compound & space group & case & theory & remark & result \\
\hline
pristine InP(110) & - & O atom (bonded to Mo, and to In of the surface; one of 2 alike) of intact adsorbed MoO2Cl2, coverage 0.68 per nm² & r2SCAN on r2SCAN+rVV10 geometries & less sure, as electrons probably drifted into a level that the hole pulls down & Bader charge of O (with the core hole, counting its charge) -0.64 e; adsorbate's gain of Bader electrons with the core hole (which overstates the charge transfer) 0.51 \\
cubic Y$_2$O$_3$ & Ia$\bar{3}$ & $\mathrm{Zr_{Y}}$-$\mathrm{Al_{Y}}$ associate, charge +1, on the Y site with 6 O at 2.28 Å and the Y site with 6 O at 2.25 to 2.33 Å & r2SCAN & - & Bader charge of O (one atom 3.1 Å from the defect's centre) -1.44 e; Bader charge of O (one atom 3.6 Å from the defect's centre) -1.55 e; Bader charge of Y (one atom 3.9 Å from the defect's centre) 2.22 e; Bader charge of O (mean over 2 atoms 4.0 Å from the defect's centre) -1.45 e; Bader charge of Y (one atom 4.2 Å from the defect's centre) 2.21 e; Bader charge of Y (one atom 4.6 Å from the defect's centre) 2.20 e \\
m-HfO$_2$ & - & $\mathrm{Sn_{Hf}}$-$\mathrm{Ba_{Hf}}$ associate, charge -2 & r2SCAN & - & Bader charge of O (one atom 3.3 Å from the defect's centre) -1.33 e; Bader charge of O (mean over 3 atoms 3.4 Å from the defect's centre) -1.29 e; Bader charge of O (one atom 3.5 Å from the defect's centre) -1.35 e; Bader charge of O (one atom 3.9 Å from the defect's centre) -1.34 e; Bader charge of O (one atom 4.1 Å from the defect's centre) -1.35 e; Bader charge of O (one atom 4.5 Å from the defect's centre) -1.35 e \\
pristine Cu$_2$O(111) & - & O atom (bonded to H and C; donating an H bond to O) of intact adsorbed acetic acid, coverage 0.81 per nm² & r2SCAN on r2SCAN+rVV10 geometries & another termination may be more stable; the surface is metastable, as it has a lower form; includes a rearrangement of the slab; less sure, as electrons probably drifted into a level that the hole pulls down & Bader charge of O (with the core hole, counting its charge) -0.73 e; adsorbate's gain of Bader electrons with the core hole (which overstates the charge transfer) 0.25 \\
hexagonal La$_2$O$_3$ & - & $\mathrm{Y_{La}}$-$\mathrm{Hf_{La}}$ associate, charge +1, on the O site with 4 La at 2.37 to 2.45 Å & r2SCAN & - & Bader charge of O (mean over 2 atoms 5.4 Å from the defect's centre) -1.39 e; Bader charge of O (one atom 6.4 Å from the defect's centre) -1.38 e \\
HfZrO4 & Pc & F on O's site next to La on Hf's site, polar orthorhombic phase, Hf and Zr in alternate (001) planes, charge 0, on the O site with 2 Hf at 2.04 to 2.13 Å and 1 Zr at 2.17 Å, atom: O with 1 Zr at 2.03 Å, 1 Hf at 2.06 Å and 1 La at 2.21 Å, 2.2 Å from the defect & r2SCAN & - & Bader charge of O (ground state) -1.31 e; change in the Bader charge of O (from the perfect crystal) 0.01 e \\
adsorbate-free Ta (110) facet & - & O atom (bonded to C; one of 2 alike) of intact adsorbed Mo(CO)6, coverage 0.81 per nm² & r2SCAN on r2SCAN+rVV10 geometries & - & Bader charge of O (ground state) -1.13 e \\
bare β-Si3N4(0001) & - & O atom (in CO; bonded to C) of reacted Mo(CO)6 (split into C5MoO5 (on N and Si) and CO (on N and Si)), coverage 0.67 per nm² & r2SCAN on r2SCAN+rVV10 geometries & the surface is metastable, as it has a lower form; other products may be lower & Bader charge of O (ground state) -1.14 e \\
pristine am-Al$_2$O$_3$ surface & - & O atom (bonded to C) of intact adsorbed CO, coverage 0.90 per nm² & r2SCAN on r2SCAN+rVV10 geometries & one small patch, and a learned potential made the glass; less sure, as electrons probably drifted into a level that the hole pulls down & Bader charge of O (with the core hole, counting its charge) -0.61 e; adsorbate's gain of Bader electrons with the core hole (which overstates the charge transfer) 0.52 \\
Ru(0001)-(2×2) with 0.25 ML of O in hcp sites & - & surface O atom (bonded to 3 Ru, and to Hf of the adsorbate; 0.1 Å above the adsorbate-free surface's top heavy atom) beside intact adsorbed Hf(OtBu)4, coverage 0.57 per nm² & r2SCAN on r2SCAN+rVV10 geometries & a bond of the surface opens & Bader charge of O (ground state) -1.02 e; Bader charge of O (with the core hole, counting its charge) -0.72 e \\
bare wurtzite ZnO(10-10) & - & surface O atom (bonded to 3 Zn, and to Ga of the adsorbate; 0.1 Å above the adsorbate-free surface's top heavy atom; one of 2 alike) beside the adsorbed product of the step GaMe3 → GaMe2* + Me*, coverage 0.75 per nm² & r2SCAN on r2SCAN+rVV10 geometries & the product may have lower forms & Bader charge of O (ground state) -1.29 e; Bader charge of O (with the core hole, counting its charge) -0.81 e; range of the initial-state O 1s shifts over the like atoms (highest less lowest) 0.27 eV \\
α-cristobalite SiO2(101) with 4.9 single silanols per nm² & - & O atom (in C2H7NOSb; bonded to H and Sb; accepting an H bond from O) of the adsorbed product of the step O-Sb(NMe2)2* + H2O → O-Sb(NMe2)(OH)* + HNMe2 (earlier: Sb(NMe2)3 binds at O-H and loses NMe2 as HNMe2), coverage 0.61 per nm² & r2SCAN on r2SCAN+rVV10 geometries & the product may have lower forms; less sure, as electrons probably drifted into a level that the hole pulls down & Bader charge of O (with the core hole, counting its charge) -0.80 e; adsorbate's gain of Bader electrons with the core hole (which overstates the charge transfer) 0.16 \\